Calculated properties

transition-state theory on HSE06-D3(BJ)//r²SCAN+rVV10 run on aminated m-HfO₂(001) with 3.8 bridging NH₂/nm² and 3.8 bridging OH/nm², reaction Ru(tmm)(CO)3 → Ru(tmm)(CO)2* + CO (Ru(tmm)(CO)3 = tricarbonyl(trimethylenemethane)ruthenium), supercell area 1.06 nm², p_gas = 10 Pa (remark: r2SCAN+rVV10 missed its lab check on sticking probabilities; a lower path may exist; a lower, reacted state exists; the slab has a lower form) finished: Arrhenius activation energy referenced to the adsorbed state at 250 °C = 1.64 eV, log10 of the first-order rate constant for reaction of the adsorbed species, in s⁻¹, at 250 °C = -2.1, log10 of the rate constant of the reverse reaction in s⁻¹ at 250 °C = 8.8, log10 of the reaction probability at 250 °C = -13.4